{"formula": "grain-boundary diffusion of Pd along the Σ11 (113)[1-10] symmetric tilt boundary of fcc Rh", "xc": "RPBE", "remark": "the same calculation in r2SCAN missed its lab check", "Q = E_f + Em along [1-10] (E_f = 0 if no defect must form) [eV]": 2.24, "Q = E_f + Em along [33-2] (E_f = 0 if no defect must form) [eV]": 3.08, "activation energy difference relative to bulk diffusion, along the easiest direction [eV]": -1.07, "activation energy in the easiest direction minus the bulk value, plus the segregation energy [eV]": -1.23}
{"formula": "Ti diffusion along the Σ7 (21-30)[0001] symmetric tilt grain boundary in hcp Ru", "xc": "r²SCAN", "remark": "this method missed its lab check; may depend on the cell's width", "Q = E_f + Em along [0001] (E_f = 0 if no defect must form) [eV]": 2.78, "activation energy difference relative to bulk diffusion, along the easiest direction [eV]": -2.28, "activation energy in the easiest direction minus the bulk value, plus the segregation energy [eV]": -3.25}
{"formula": "grain-boundary diffusion of Ti along the Σ11 (113)[1-10] symmetric tilt boundary of fcc Cu", "xc": "r²SCAN", "remark": "this method missed its lab check", "Q = E_f + Em along [1-10] (E_f = 0 if no defect must form) [eV]": 1.39, "Q = E_f + Em along [33-2] (E_f = 0 if no defect must form) [eV]": 1.73, "activation energy difference relative to bulk diffusion, along the easiest direction [eV]": -0.48, "activation energy in the easiest direction minus the bulk value, plus the segregation energy [eV]": -0.65}
{"formula": "Sn diffusion along the coincidence interface of Cu(111) with N-terminated WC-type TaN(0001)", "case": "matched at 4:3 surface cells, rotated by 30°, TaN strained by -0.6% and -0.6%", "xc": "r²SCAN", "remark": "this method missed its lab check; an idealized interface", "Q = E_f + Em along [-101] (E_f = 0 if no defect must form) [eV]": 1.01, "Q = E_f + Em along [1-21] (E_f = 0 if no defect must form) [eV]": 1.01, "activation energy difference relative to bulk diffusion, along the easiest direction [eV]": -0.66, "activation energy in the easiest direction minus the bulk value, plus the segregation energy [eV]": -0.60}